Computed values

2H-phase MoTe2 (P63/mmc) with 3.12% V-for-Mo substitution (dopant concentration 4.1×10²⁰ cm⁻³) (bulk layered structure, periodically repeated neutral impurities, r2SCAN+rVV10 lattice of the pure host, spin-orbit coupling not included) was studied in LAK on r2SCAN+rVV10 geometries (remark: not checked against measurements), where its V-projected weight of the conduction-band edge equals 2.1 % and its CBM spin splitting (minority − majority) equals 0.006 eV.